Simulation summary

Hf2TiV6Mn3 in Immm by PET-OMat-S (machine-learned potential) => E_form -0.10 eV per atom
Bi2O7Sr2 in Imma by r2SCAN+D4 => E_form -1.92 eV per atom
As2K2Si in Ibam by DFT-PBEsol => E_form -0.45 eV per atom
Au2GeHgTe4 in I-42m by DFT-HSE06 => E_form -0.13 eV per atom